{"compound": "F_O in amorphous In-Ga-Zn-O (In:Ga:Zn = 3:1:1)", "system": "at an O position whose bonds measured 1.85 and 1.95 Å to Ga and 2.16 Å to In before the defect was introduced", "method": "DD-PBE0", "remark": "a learned potential made the glass; not checked against measurements; one site in one model", "Fermi level, counted upwards from the conduction band minimum, at which the ion takes two electrons and parts into a neutral O vacancy and a distant ion (charge +1) [eV]": 0.96}
{"compound": "F_O in amorphous In-Ga-Zn-O (In:Ga:Zn = 2:1:1)", "system": "first shell of the O site before the defect is introduced: Zn at 1.97 Å, In at 2.16, 2.18 and 2.26 Å", "method": "HSE06 (relaxed in HSE06)", "remark": "a learned potential made the glass; not checked against measurements; one site in one model", "Fermi level, counted upwards from the conduction band minimum, at which the ion takes two electrons and parts into a neutral O vacancy and a distant ion (charge +1) [eV]": 0.77}
{"compound": "F_O in amorphous In-Ga-Zn-O (In:Ga:Zn = 3:1:2)", "system": "threefold O site in the pristine host, with Ga at 1.90 Å and In at 2.04 and 2.20 Å", "method": "HSE06 hybrid DFT", "remark": "a learned potential made the glass; not checked against measurements; one site in one model", "Fermi level, counted upwards from the conduction band minimum, at which the ion takes two electrons and parts into a neutral O vacancy and a distant ion (charge +1) [eV]": 0.64}
{"compound": "F_O defect in amorphous Ga₂O₃", "system": "3-fold O site, pre-defect bonds to Ga of 1.81/1.89/1.90 Å", "method": "DD-PBE0", "remark": "a learned potential made the glass; not checked against measurements; one site in one model", "Fermi level, counted upwards from the conduction band minimum, at which the ion takes two electrons and parts into a neutral O vacancy and a distant ion (charge +1) [eV]": -0.63}
{"compound": "F_O in amorphous In-Ga-Zn-O (In:Ga:Zn = 2:1:3)", "system": "on an O site originally bonded to Ga (1.84 Å), Zn (2.00 Å), Ga (2.15 Å), In (2.18 Å)", "method": "r2SCAN meta-GGA", "remark": "a learned potential made the glass; not checked against measurements; one site in one model", "Fermi level, counted upwards from the conduction band minimum, at which the ion takes two electrons and parts into a neutral O vacancy and a distant ion (charge +1) [eV]": 0.71}
{"compound": "substitutional Cl on the O site in amorphous In-Zn-O (In:Zn = 2:1)", "system": "on a fourfold-coordinated O site with In neighbors at 2.10, 2.18, 2.26 and 2.26 Å in the defect-free host", "method": "HISS", "remark": "a learned potential made the glass; not checked against measurements; one site in one model", "Fermi level, counted upwards from the conduction band minimum, at which the ion takes two electrons and parts into a neutral O vacancy and a distant ion (charge +1) [eV]": 0.43}
{"compound": "Cl on O's site in amorphous Ga-Zn oxide (Ga:Zn = 1:1)", "system": "at an O site originally bonded to Ga at 1.85 Å, Ga at 1.89 Å, Zn at 1.97 Å", "method": "HSE06 (relaxed in HSE06)", "remark": "a learned potential made the glass; not checked against measurements; one site in one model", "Fermi level, counted upwards from the conduction band minimum, at which the ion takes two electrons and parts into a neutral O vacancy and a distant ion (charge +1) [eV]": -0.08}
{"compound": "F_O defect in amorphous InGaZnO₄", "system": "at an O position whose bonds measured 1.89 and 1.89 Å to Ga and 2.20 Å to In before the defect was introduced", "method": "DD-PBE0", "remark": "a learned potential made the glass; not checked against measurements; one site in one model; includes a lasting rearrangement of the glass", "Fermi level, counted upwards from the conduction band minimum, at which the ion takes two electrons and parts into a neutral O vacancy and a distant ion (charge +1) [eV]": 0.36}
{"compound": "F_O in amorphous In-Ga-Zn-O (In:Ga:Zn = 1:3:2)", "system": "at an O position whose bonds measured 1.82 and 1.83 Å to Ga and 1.99 Å to Zn before the defect was introduced", "method": "r2SCAN meta-GGA", "remark": "a learned potential made the glass; not checked against measurements; one site in one model", "Fermi level, counted upwards from the conduction band minimum, at which the ion takes two electrons and parts into a neutral O vacancy and a distant ion (charge +1) [eV]": 0.16}
{"compound": "F on O's site in amorphous In-Ga-Zn oxide (In:Ga:Zn = 1:3:6)", "system": "at an O site originally bonded to Ga at 1.83 Å, Zn at 1.94 Å, Zn at 1.94 Å, Zn at 2.40 Å", "method": "HISS", "remark": "a learned potential made the glass; not checked against measurements; one site in one model", "Fermi level, counted upwards from the conduction band minimum, at which the ion takes two electrons and parts into a neutral O vacancy and a distant ion (charge +1) [eV]": 0.05}
{"compound": "substitutional F on the O site in amorphous In-Zn-O (In:Zn = 1:3)", "system": "on a fourfold-coordinated O site with Zn (1.95, 1.98, 2.01 Å) and In (2.22 Å) neighbors in the pristine host", "method": "DD-PBE0", "remark": "a learned potential made the glass; not checked against measurements; one site in one model", "Fermi level, counted upwards from the conduction band minimum, at which the ion takes two electrons and parts into a neutral O vacancy and a distant ion (charge +1) [eV]": 0.35}
{"compound": "Cl_O in amorphous In-Ga-Zn-O (In:Ga:Zn = 1:2:1)", "system": "O site originally coordinated by Ga (1.85 Å), Zn (1.94 Å) and In (2.27 Å)", "method": "r2SCAN meta-GGA", "remark": "a learned potential made the glass; not checked against measurements; one site in one model", "Fermi level, counted upwards from the conduction band minimum, at which the ion takes two electrons and parts into a neutral O vacancy and a distant ion (charge +1) [eV]": 0.43}
{"compound": "F on O's site in amorphous In-Ga-Zn oxide (In:Ga:Zn = 2:3:1)", "system": "at an O site originally bonded to Ga at 1.84 Å, Ga at 1.85 Å, In at 2.16 Å", "method": "r2SCAN meta-GGA", "remark": "a learned potential made the glass; not checked against measurements; one site in one model", "Fermi level, counted upwards from the conduction band minimum, at which the ion takes two electrons and parts into a neutral O vacancy and a distant ion (charge +1) [eV]": 0.55}
{"compound": "Cl_O defect in amorphous In₂O₃", "system": "on a fourfold-coordinated O site with In neighbors at 2.09, 2.14, 2.21 and 2.27 Å in the defect-free host", "method": "r2SCAN meta-GGA", "remark": "a learned potential made the glass; not checked against measurements; one site in one model; a lower form of another sort isn't counted", "Fermi level, counted upwards from the conduction band minimum, at which the ion takes two electrons and parts into a neutral O vacancy and a distant ion (charge +1) [eV]": 0.76}
{"compound": "F on O's site in amorphous In-Ga oxide (In:Ga = 1:1)", "system": "at an O site originally bonded to Ga at 1.84 Å, Ga at 1.84 Å, In at 2.18 Å", "method": "HISS", "remark": "a learned potential made the glass; not checked against measurements; one site in one model; includes a lasting rearrangement of the glass", "Fermi level, counted upwards from the conduction band minimum, at which the ion takes two electrons and parts into a neutral O vacancy and a distant ion (charge +1) [eV]": 0.42}
{"compound": "F_O in amorphous In-Ga-Zn-O (In:Ga:Zn = 1:1:2)", "system": "O site, originally CN = 4 with r(Zn–O) = 1.97, 2.07 Å and r(In–O) = 2.13, 2.29 Å", "method": "DD-PBE0", "remark": "a learned potential made the glass; not checked against measurements; one site in one model", "Fermi level, counted upwards from the conduction band minimum, at which the ion takes two electrons and parts into a neutral O vacancy and a distant ion (charge +1) [eV]": 0.16}
{"compound": "F_O in amorphous In-Ga-Zn-O (In:Ga:Zn = 3:2:1)", "system": "threefold O site in the pristine host, with Zn at 2.01 Å and In at 2.04 and 2.10 Å", "method": "HSE06 (relaxed in HSE06)", "remark": "a learned potential made the glass; not checked against measurements; one site in one model", "Fermi level, counted upwards from the conduction band minimum, at which the ion takes two electrons and parts into a neutral O vacancy and a distant ion (charge +1) [eV]": 0.55}
{"compound": "F_O in amorphous In-Ga-Zn-O (In:Ga:Zn = 10:1:1)", "system": "first shell of the O site before the defect is introduced: Ga at 1.86 Å, In at 2.18, 2.24 and 2.28 Å", "method": "HISS", "remark": "a learned potential made the glass; not checked against measurements; one site in one model; includes a lasting rearrangement of the glass", "Fermi level, counted upwards from the conduction band minimum, at which the ion takes two electrons and parts into a neutral O vacancy and a distant ion (charge +1) [eV]": 0.38}
{"compound": "F_O in amorphous In-Ga-Zn-O (In:Ga:Zn = 1:1:4)", "system": "threefold O site in the pristine host, with Ga at 1.82 Å and Zn at 1.89 and 1.92 Å", "method": "HSE06 hybrid DFT", "remark": "a learned potential made the glass; not checked against measurements; one site in one model", "Fermi level, counted upwards from the conduction band minimum, at which the ion takes two electrons and parts into a neutral O vacancy and a distant ion (charge +1) [eV]": 0.44}
{"compound": "F_O in amorphous In-Ga-Zn-O (In:Ga:Zn = 4:1:1)", "system": "at an O position whose bonds measured 1.85 and 1.87 Å to Ga and 2.13 Å to In before the defect was introduced", "method": "HISS", "remark": "a learned potential made the glass; not checked against measurements; one site in one model", "Fermi level, counted upwards from the conduction band minimum, at which the ion takes two electrons and parts into a neutral O vacancy and a distant ion (charge +1) [eV]": 0.56}
{"compound": "substitutional Cl on the O site in amorphous Ga-Zn-O (Ga:Zn = 2:1)", "system": "3-fold O site, pre-defect bonds to Ga of 1.87/1.90/1.94 Å", "method": "HSE06 hybrid DFT", "remark": "a learned potential made the glass; not checked against measurements; one site in one model", "Fermi level, counted upwards from the conduction band minimum, at which the ion takes two electrons and parts into a neutral O vacancy and a distant ion (charge +1) [eV]": -0.15}
{"compound": "F_O in amorphous In-Ga-Zn-O (In:Ga:Zn = 5:1:6)", "system": "O site coordinated by two Zn (2.02, 2.24 Å) and two In (2.14, 2.36 Å) in the pristine host", "method": "DD-PBE0", "remark": "a learned potential made the glass; not checked against measurements; one site in one model", "Fermi level, counted upwards from the conduction band minimum, at which the ion takes two electrons and parts into a neutral O vacancy and a distant ion (charge +1) [eV]": 0.36}
{"compound": "substitutional F on the O site in amorphous In-Ga-O (In:Ga = 2:1)", "system": "threefold O site in the pristine host, with Ga at 1.90 Å and In at 2.03 and 2.18 Å", "method": "HISS", "remark": "a learned potential made the glass; not checked against measurements; one site in one model", "Fermi level, counted upwards from the conduction band minimum, at which the ion takes two electrons and parts into a neutral O vacancy and a distant ion (charge +1) [eV]": 0.71}
{"compound": "Cl_O in amorphous In-Ga-Zn-O (In:Ga:Zn = 4:2:3)", "system": "O site coordinated by one Ga (1.82 Å), two Zn (1.97, 2.02 Å) and one In (2.26 Å) in the pristine host", "method": "DD-PBE0", "remark": "a learned potential made the glass; not checked against measurements; one site in one model; includes a lasting rearrangement of the glass", "Fermi level, counted upwards from the conduction band minimum, at which the ion takes two electrons and parts into a neutral O vacancy and a distant ion (charge +1) [eV]": -0.07}
{"compound": "substitutional F on the O site in amorphous Ga-Zn-O (Ga:Zn = 5:1)", "system": "at an O position whose bonds measured 1.80 and 1.83 Å to Ga and 2.03 Å to Zn before the defect was introduced", "method": "r2SCAN meta-GGA", "remark": "a learned potential made the glass; not checked against measurements; one site in one model", "Fermi level, counted upwards from the conduction band minimum, at which the ion takes two electrons and parts into a neutral O vacancy and a distant ion (charge +1) [eV]": 0.00}